Calculated properties

layered hexagonal (held flat) AlN with Sc on 29.2% of the cation sites, stress-free, one quasi-random Al34Sc14N48 cell / r²SCAN+rVV10 / mean Bader charge of Al: 2.51 e / mean Bader charge of Sc: 1.88 e / mean Bader charge of N: -2.33 e
a-InGaZnO (In:Ga:Zn = 1:2:1), O atom (bonded to 1 Ga and 2 Zn; 3.72 Å from the defect) at interstitial H (charge +1; as a hydroxyl; nearest metals Zn at 2.5 Å, Zn at 2.5 Å, Zn at 2.5 Å, Ga at 3.2 Å and Ga at 3.2 Å) / DFT (r2SCAN) (remark: not checked against measurements; a learned potential made the glass; without the cell's charged background, about 0.2 eV higher per unit of positive charge; with the core hole its sign may differ) / initial-state O 1s binding-energy shift (relative to its element's mean in the defect-free film): -0.60 eV / initial-state O 1s binding-energy shift (relative to the same atom without the defect): 0.04 eV
amorphous Si3N4 with 4.3 NH2 and 4.3 NH per nm², reaction RuCpEt(CO)2 → RuC9H10O2* (in which the surface's Si-N bond parts; RuCpEt(CO)2 = dicarbonyl(cyclopentadienyl)(ethyl)ruthenium), 1.16 nm² cell / rev-vdW-DF2//r²SCAN+rVV10 (remark: not checked against measurements; its edge-sharing tetrahedra may be unusually reactive; one patch of a glass that a learned potential made; the slab has a lower form) / reaction energy (from the separated reactants to the adsorbed products): -0.73 eV
Si, substitutional Al impurity adjacent to a substitutional B impurity, global-minimum configuration found for each charge state / hybrid DFT (HSE06) / change in formation energy at a hydrostatic volume change of -1.5% (charge 0): -102 meV / change in formation energy at a hydrostatic volume change of +1.5% (charge 0): 90 meV / change in formation energy at -2% biaxial strain in the (001) plane in the most favourable orientation (charge 0): -274 meV / change in formation energy at -1% strain under uniaxial stress along [110] in the most favourable orientation (charge 0): -100 meV / change in formation energy at +1% strain under uniaxial stress along [110] in the most favourable orientation (charge 0): 0 meV
hydroxylated HfO₂ (monoclinic) (1̄11), 2.3 terminal + 2.3 bridging OH/nm^2, reaction O-SiMe2(NMe2)* + H2O → O-SiMe2(OH)* + HNMe2 (co-reactant's ligand exchange; following O-H* + SiMe2(NMe2)2 → O-SiMe2(NMe2)* + HNMe2; the grafted Si is bonded to one O of the surface), periodic surface cell, 1.31 nm² / HSE06-D3(BJ)//r²SCAN+rVV10 (remark: r2SCAN+rVV10 missed its lab check on barriers; a higher saddle may lie on the way; the barrier may be largely the molecule's release from another site) / activation barrier (from the adsorbed state): 2.46 eV / transition-state energy (relative to the separated reactants): 1.24 eV / reverse barrier (from the adsorbed products): 2.35 eV
InGaZnO4 [P2/m], Mn on Ga's site, with its cations ordered, net spin 2 μB at charge +2 and 3 μB at charge +1 / HISS (remark: such barriers missed their lab check, and real ones can be far lower) / classical capture barrier from the configuration-coordinate curves (hole capture at charge +1): 0.17 eV
aqueous equilibrium [B(OH)4]⁻ + C2H2O4 ⇌ [B(C2O4)(OH)2]⁻ + 2 H2O, ligand, in any protonation state: oxalate / DLPNO-CCSD(T)/CBS//B3LYP-D4 plus ωB97M-V/SMD solvation with no outer waters (remark: not checked against measurements, and ωB97M-V/SMD's mean absolute error on binding constants is 8.1 log units) / log10 of the equilibrium constant at 25 °C: 16.0
SiBCN glass (H atomic fraction 8%, model stoichiometry Si₂₈B₂₄N₅₄C₈H₁₀), reaction Si-C + HBr → Si-Br + H-C of one molecule with one Si-C bond, at one 1.89 Å bond picked for a low transition state and as typical, with the attacked Si bonded to 2 N and 2 C, and the leaving C to 1 B and 3 Si at angles of 81°, 103° and 115° to the bond / r²SCAN+rVV10 (remark: this method missed its lab check on reaction energies; the glass is a bond-switching model; other bonds change too; this glass's gap and easiest reactions may be those of defects; the molecule splits at another bond first) / free energy of reaction (each gas at 1 bar, 25 °C): 0.54 eV / free energy of reaction (each gas at 1 bar, 400 °C): 1.13 eV / free energy of reaction (each gas at 1 bar, 900 °C): 1.89 eV
a 5-atom Ti cluster on Ti(0001), lowest heaped or upright form / DFT (PBEsol) (remark: the program warned about an electronic state; the slab's magnetism may be an artefact; its magnetic state differs between methods) / shortest Ti-Ti distance within the cluster: 2.31 Å / shortest distance to a surface Ti atom: 2.56 Å / net Hirshfeld spin moment on the cluster: 0.0 μB / adhesion energy against the free cluster frozen in this shape (positive if bound): 12.14 eV
cleavage of the Ge–Ge bond in Ge(GeH₃)(OH)₂-GeH₃ (Ge cluster model) by HF in aqueous solution, associative pathway, 3 additional explicit waters, etchant concentration 1 mol/L / ωB97M-V/SMD//B3LYP-D4 (remark: this method missed its lab check) / Gibbs energy of the reactant complex relative to the separated reactants (25 °C): 11.4 kJ/mol / Gibbs energy of the first intermediate relative to the separated reactants (adduct, 25 °C): 58.1 kJ/mol / Gibbs energy of the second transition state relative to the separated reactants (Ge-Ge breaks, 25 °C): 127.6 kJ/mol / Gibbs energy of the second intermediate relative to the separated reactants (with the bond broken and a new group on the center, 25 °C): 123.4 kJ/mol / Gibbs energy of the third transition state relative to the separated reactants (2 H transfers, 25 °C): 130.4 kJ/mol / Gibbs energy of the product complex relative to the separated reactants (25 °C): -6.5 kJ/mol
aqueous half-reaction [Pt(OH)4(H2O)2] + 2 H⁺ + 2 e⁻ ⇌ [Pt(OH)2(H2O)2] + 2 H2O / PBE0-D3(BJ)/SMD//B3LYP-D4 with no outer waters (remark: the same calculation in ωB97M-V/SMD missed its lab check; the method's mean absolute error on like measurements is 0.38 V) / standard reduction potential vs SHE: 1.01 V
amorphous SiO2 with 4.1 OH per nm², reaction O-H* + Hf(MeCp)2Me(OMe) → O-Hf(MeCp)2Me* + MeOH (Hf(MeCp)2Me(OMe) = methoxo(methyl)bis(methylcyclopentadienyl)hafnium) at a full inhibitor layer of trimethoxy(propyl)silane (bound by Si(nPr)(OMe)3 + H* → SiC5H13O2* + CH4O; 2.8 per nm²), 1.45 nm² cell, gas at 10 Pa / transition-state theory on rev-vdW-DF2//r²SCAN+rVV10 (remark: not checked against measurements; from a constrained structure, not a true saddle; one patch of a glass that a learned potential made; the slab has a lower form; with estimated vibrations) / log10 of the rate constant of the reaction from the adsorbed state in s⁻¹ (250 °C): -34.1
gaseous InBr2I, name: dibromoiodoindium / ωB97X-D3(BJ) / Hirshfeld charge on the In atom: 0.51 e / Hirshfeld charge on each Br atom: -0.20 e / Hirshfeld charge on the I atom: -0.12 e
ZrClI → ZrCl + I (gas phase) / CCSD(T)//ωB97X-D3(BJ) (remark: not checked against measurements; a ground state's spin is unsure) / bond dissociation energy at 0 K: 3.97 eV
CSi [F4̄3m], germanium on a carbon site at a coherent twin boundary (CTB) on (111), twinned by rotation, not reflection, net charge 0 / PBEsol on r²SCAN geometries (remark: not checked against measurements) / segregation energy (on the site nearest the fault plane, negative if bound): -0.033 eV
F at the Σ3 (111)[1-10] symmetric tilt grain boundary in bcc W, most stable interstitial site, one solute atom per 0.70 nm² / DFT (r2SCAN) (remark: this method missed its lab check) / segregation energy from a substitutional site in bulk W (negative if bound): -3.06 eV
dissociative electron attachment to gas-phase SnF₂Br yielding SnFBr⁻ + F / B2GP-PLYP-D3(BJ)//ωB97X-D3(BJ) (remark: not checked against measurements) / thermochemical threshold energy at 0 K: 1.34 eV
epitaxial Rh strained to the in-plane lattice of Cu(100) / r²SCAN+rVV10 / biaxial misfit strain (positive if stretched) (against its own fcc (100)): -6.0 %
gas-phase dissociative ionization e⁻ + IrMeF3 → IrF3 + CH3⁺ + 2 e⁻ / CCSD(T)//ωB97X-D3(BJ) (remark: not checked against measurements; a ground state's spin is unsure) / thermochemical threshold energy at 0 K: 11.92 eV
reaction Ir(CO)(PF₃)(g) → Ir(PF₃)(g) + CO(g) / CCSD(T)//ωB97X-D3(BJ) (remark: not checked against measurements) / bond dissociation energy at 0 K: 1.86 eV
the gas-phase oxidative addition MoCl4 + SiH4 → MoH(SiH3)Cl4 / PBE0-D3(BJ)//ωB97X-D3(BJ) (remark: the same calculation in ωB97M-V missed its lab check on activation energies; part of the path wasn't followed, so the barrier may be higher) / transition-state enthalpy at 298 K (relative to the separated reactants, singlet path): 121.0 kJ/mol
the reaction Ru(C2H5)Cp(CO)2* + O* → Ru(C2H5)Cp(CO)* + CO2* on Ru(0001) precovered with 7.5 O per nm², 1.59 nm² cell / optB88-vdW//rev-vdW-DF2 (remark: the same calculation in rev-vdW-DF2 missed its lab check on clean surfaces' barriers; an adsorbed state may be short-lived; the barrier may be too low, as DFT didn't follow the whole path) / activation barrier from the separately adsorbed reactants: 1.52 eV
a-InGaZnO (In:Ga:Zn = 1:3:6), O atom (neighbours Ga at 1.85 Å (which has 3 O), Zn at 2.02 Å (4 O), In at 2.18 Å (6 O); 3.07 Å from the defect) at an O vacancy (charge +1; the missing O was bonded to 1 In, 1 Ga and 2 Zn; nearest metals Ga at 1.9 Å, Zn at 2.0 Å, Zn at 2.3 Å, In at 2.8 Å and Ga at 3.5 Å) / DFT (r2SCAN) (remark: a learned potential made the glass; this form is never the stable one in HSE06) / net s spin on the atom (in its PAW sphere): 0.005 electrons / net p spin on the atom (in its PAW sphere): 0.085 electrons
Hg₂Rb [Imma], relaxed using the r2SCAN functional, a the shortest axis and c the longest / HSE06 + Boltzmann transport with a constant mean free path (remark: the same calculation in r2SCAN missed its lab check) / ordinary weak-field Hall coefficient at 295 K (negative if electron-like) (field along a): -1.58 ×10⁻¹⁰ m³/C / ordinary weak-field Hall coefficient at 295 K (negative if electron-like) (field along b): -4.07 ×10⁻¹⁰ m³/C / ordinary weak-field Hall coefficient at 295 K (negative if electron-like) (field along c): -0.520 ×10⁻¹⁰ m³/C / ordinary weak-field Hall coefficient at 295 K (negative if electron-like) (averaged over directions): -2.06 ×10⁻¹⁰ m³/C
disordered RuO2 layer on Ru(0001), with 3.8 OH per nm² (a model of ruthenium's native oxide) versus amorphous SiO2 with 4.1 OH per nm², initial uptake of tricarbonyl(trimethylenemethane)ruthenium after the inhibitor acetic acid (100 Pa; a layer with a one-molecule gap in each cell wherever it stays), precursor at 10 Pa / transition-state theory on r²SCAN+rVV10 (no better than guessing on published processes) (remark: this method missed its lab check on sticking probabilities; first steps on ideal surfaces, not a film's selectivity; one patch of a glass that a learned potential made; the limits are for a further step that takes 1 s or no time; the reference surface relaxed to a lower form; the slab has a lower form; this approach missed its lab check on selectivity; uptake on oxidised Ru is rough) / lower limit of log10 of the uptake rate on oxidised Ru over that on SiO2 (250 °C): 2.5 / upper limit of log10 of the uptake rate on oxidised Ru over that on SiO2 (250 °C): 4.8
perovskite CaTiO3 with 2 interstitial H and 1 Ca vacancy in 8 formula units, lowest arrangement found, stress-free, space group P1, pseudocubic axes a ≤ b ≤ c, single domain at 0 K and fixed strain / DFT (LDA) (remark: the same calculation in r2SCAN+rVV10 missed its lab check; the cell is polar, so this may be a frozen ferroelectric's response; r2SCAN+rVV10 overestimates undoped CaTiO3's permittivity) / permittivity between fields of ±1 MV/cm (along b): 134 / polarization induced by 1 MV/cm (along b, in the stiffer sense): 9.41 μC/cm² / energy density stored at 1 MV/cm (along b, in the stiffer sense): 4.28 J/cm³ / polarization induced by 1 MV/cm (along b, in the softer sense): 14.10 μC/cm² / energy density stored at 1 MV/cm (along b, in the softer sense): 6.80 J/cm³
tetragonal (P42/nmc) Hf0.5Zr0.5O2 with La on 6.25% of the cation sites and Ta on 6.25% of the cation sites, clamped to the polar phase's (001) plane at -2% biaxial strain, in its own lowest orientation, one quasi-random Hf14Zr14La2Ta2O64 cell / DFT (PBEsol) (remark: not checked against measurements) / mean optical permittivity: 5.40
amorphous Ta2O5 with 4.7 OH per nm², reaction O-H* + Hf(NMe2)4 → O-Hf(NMe2)3* + HNMe2 (Hf(NMe2)4 = tetrakis(dimethylamido)hafnium) at a full inhibitor layer of acetylacetone (enol) (bound by Hacac + OH* → C5H7O2* + H2O; 3.1 per nm²), less one molecule per cell,, 1.27 nm² cell, gas at 10 Pa / transition-state theory on ωB97M-V//r²SCAN+rVV10 (remark: not checked against measurements; one patch of a glass that a learned potential made; other bonds change too; the slab has a lower form; with estimated vibrations) / log10 of the reverse rate constant in s⁻¹ (250 °C): 7.8 / log10 of the rate constant of desorption of the gaseous product in s⁻¹ (250 °C): 12.7 / log10 of the reaction probability per collision (250 °C): 0.0
electron-induced breakup of a free S(OH) molecule into atomic sulfur, the OH⁺ cation and 2 outgoing electrons / r²SCAN-D4//ωB97X-D3(BJ) (remark: not checked against measurements) / thermochemical threshold energy at 0 K: 16.30 eV
Ta solute at the bcc Mo Σ3 (110) twist boundary, substituted for Mo, areal solute concentration 2.37 atoms/nm² / DFT (r2SCAN) (remark: the solute's site lies off the boundary plane) / shortest Ta-Mo distance: 2.73 Å / Bader charge of the Ta solute: 0.62 e / expansion normal to the boundary, relative to the clean one: 0.04 Å
Ta(HF)NF3 adsorbed on N-terminated ε-TaN(10-11) / rev-vdW-DF2 (remark: some starts fell apart, so it may be short-lived) / Ta-N bond length within the adsorbate: 1.87 Å
amorphous In-Zn oxide (In:Zn = 1:1), O atom (neighbours Zn at 1.99 Å (which has 3 O), In at 2.08 Å (5 O), In at 2.11 Å (5 O), Zn at 2.42 Å (4 O); 2.39 Å from the defect) at an O vacancy (charge 0; the missing O was bonded to 1 In and 3 Zn; nearest metals Zn at 1.5 Å, Zn at 1.7 Å, Zn at 1.7 Å, Zn at 2.7 Å and In at 3.0 Å) / DFT (r2SCAN) (remark: not checked against measurements; a learned potential made the glass; it may ionize in a larger cell; includes a lasting rearrangement of the glass; with the core hole its sign may differ) / initial-state O 1s binding-energy shift (relative to its element's mean in the defect-free film): 0.28 eV / initial-state O 1s binding-energy shift (relative to the same atom without the defect): 0.21 eV